Computed values

When the (321) surface plane of Fe₇Co in No. 229 is calculated with r2SCAN, the γ_surf is 2.70 J m-2.

When the (11-2) surface of MgPt2Si2 in C2/m is calculated with r2SCAN, the γ_surf is 0.91 J m-2.

We ran r2SCAN+U on TbCu(SO₄)(OH)₃ in No. 62 and found that its formation energy is -1.86 eV/atom.

We ran r2SCAN+U on the (001) surface of Ba2CuMn2F14 in C2/c and found that its γ_surf is 0.18 J m-2.

We ran PBEsol+DMFT at 600 K, paramagnetic on Sr₄Nb₃O₁₀ in No. 139 and found that its DMFT mass enhancement 1/Z is 1.26, its γ per formula unit (DMFT) is 15.3 mJ/(mol K²), its maximum instantaneous local moment along a single axis (DMFT) is 1.50 μ_B, its largest long-lived local moment along one axis in paramagnetic DMFT is 0.26 μ_B and its band gap of the paramagnetic state from DMFT is 0.0 eV.

We ran HISS on Cu2HgSnTe3Se in Cm and found that its band gap calculated with HISS is 0.54 eV and its offset of the lowest direct gap above the band gap calculated with HISS is 0.06 eV.

We ran r2SCAN on the (011̄1) surface plane of Ti₃TaGa₂N₂ in No. 156 and found that its γ_surf is 1.98 J m-2.

We ran derived from the RPA on the spins' coupling (on r2SCAN+U's orbitals) on BaNi₂(AsO₄)₂ in No. 148 (remark: too small to rank the orders) and found that its E_FM − E_AFM for the lowest antiparallel configuration (RPA) is 3.5 meV per magnetic atom.

When the (101̄0) surface plane of xifengite (Fe₅Si₃) is calculated with r2SCAN, the γ_surf is 2.21 J m-2.

When ScV₂O₆ in No. 8 is calculated with r2SCAN+U+rVV10, the atomic volume is 12.8 Å³ per atom.

We ran r2SCAN+rVV10 on MgAl₂Se₂S₂ in No. 166 and found that its atomic volume is 22.4 Å³ per atom.

When spinel cobalt chromite in No. 227 (transition: Curie) is calculated with HSE06 fit to orders, the HSE06 Weiss constant from a fit to ordered spin states is -288 K. When CoCr2O4 (Fd-3m) is measured, the Curie-Weiss temperature is -650 K (spinel).